| crystal | symmetry | system | functional | remark | result |
|---|---|---|---|---|---|
| diamond cubic Si | Fd-3m | Ga on Si's site next to Se on Si's site, net spin 0 μB at charge +1 and 1 μB at charge 0 | DFT-HSE06 | such barriers missed their lab check, and real ones can be far lower | electron capture barrier from Marcus theory (initial charge state +1) 0.13 eV |
| corundum (alumina) | - | Be_Al center, charge +2, spin 3/2, about C3 symmetry, nucleus: Al with 6 O at 1.83 to 2.00 Å, 1.9 Å from the atom with the most spin, mean of 3 alike | DFT-HSE06 | the isotropic part lacks core polarization | isotropic hyperfine parameter a for ²⁷Al -8.27 MHz; b(²⁷Al) = (A_∥ − A_iso)/2 0.48 MHz |